We ran HSE06 hybrid DFT on monoclinic ordered LiBSe1.5S0.5 (C2) and found that its theoretical density is 3.760 g/cm3, its mean NN distance is 2.104 angstrom, its lattice constant a is 10.13 angstrom, its cell parameter along the b axis is 5.629 angstrom, its unit-cell parameter c is 5.526 angstrom and its conventional unit-cell parameter β is 121.5 degrees.
When monoclinic ordered CoNiGe0.5Si1.5 (Pm) is calculated with HSE06 hybrid DFT, the density of electronic states g(E) within roughly 0.4 eV on either side of the Fermi level is 0.196 states/eV per atom.
When tetragonal Rh4Co5 (I4/mmm) is calculated with GGA-PBEsol, the atomic volume is 11.9 Å3/atom.
We ran SCAN+rVV10 on Ca6Au5Cu (C2/m) and found that its density of electronic states g(E) within roughly 0.4 eV on either side of the Fermi level is 0.622 states/eV per atom.
When a (0 0 1)-oriented surface of cubic V4SiSe8 (F-43m) (t_film = 10.0 Å) is calculated with r2SCAN meta-GGA (remark: doubtful), the workfunction is 4.87 eV.
We ran HSE06+D3(BJ) on a 2D form of orthorhombic ErSeI (Pmmn) (layer number N = 1) (remark: not the ground state) and found that its valence band maximum below the vacuum level is 6.86 eV.
We ran HSE06 hybrid DFT on the neutral V_Ta defect in tetragonal Ta4CoAl (P4/mcc) (periodic cell with 24 atoms) and found that its density of electronic states g(E) within roughly 0.4 eV on either side of the Fermi level is 0.589 states/eV per atom.
We ran r2SCAN meta-GGA on orthorhombic Na2C2PN (Pmm2) (remark: doubtful: the cell and its end members may not have kept one structure) and found that its NaCN–NaCP mixing energy (Pmmn endmembers as reference) is 77.92 meV/atom.
When a (11-20)-oriented surface of rhombohedral Ni3Si4 (R-3m) (t_film = 7.2 Å) is calculated with GGA-PBEsol, the specific surface energy is 1.89 J/m^2.
When a (11-20)-oriented surface of rhombohedral HfInSe2 (R3m) (t_film = 7.2 Å) is calculated with r2SCAN meta-GGA (remark: doubtful: it includes the strain energy of another functional's geometry), the specific surface energy is 0.60 J/m^2.
When the N_C defect in rhombohedral UB2C (R-3m) (1 of 6 replaced) is calculated with BEEF-vdW (remark: doubtful: it includes the strain energy of another functional's geometry), the ΔE_sub is -0.95 eV.
We ran PBEsol+D3(BJ) on a 2D form of 2H-SnS2 (P-3m1) (N = 2 layers) and found that its directional harmonic mean hole mass ⟨1/m_h*⟩⁻¹ is 0.427 m_0.
When a 2D form of triclinic InSb3S2Te4 (P1) (layer number N = 1) is calculated with vdW-DF, the average electron effective mass is 0.51 m_0.
When the neutral V_Ni defect in tetragonal Sr3Ni4Sb4 (I-42m) (periodic cell with 33 atoms) is calculated with r2SCAN meta-GGA, the density of electronic states g(E) within roughly 0.4 eV on either side of the Fermi level is 0.630 states/eV per atom.
We ran SOGGA on the neutral V_H defect in tetragonal CaMnAsH (P4/nmm) (periodic cell with 32 atoms) and found that its density of electronic states g(E) within roughly 0.4 eV on either side of the Fermi level is 0.670 states/eV per atom, its spin polarization P close to the Fermi level is -8.20 %, its net μ_spin per cell is 27.3 μ_B and its maximum local spin moment is 3.366 μ_B.
We ran r2SCAN meta-GGA on the Ga_Al defect in monoclinic Ca3Al2As4 (C2/c) (1 of 8 replaced) and found that its lattice constant a is 12.98 angstrom, its cell parameter along the b axis is 10.11 angstrom, its unit-cell parameter c is 6.634 angstrom, its average nearest-neighbor distance at the 4-coordinate dopant site is 2.485 angstrom and its change in average atomic volume is 0.016 %.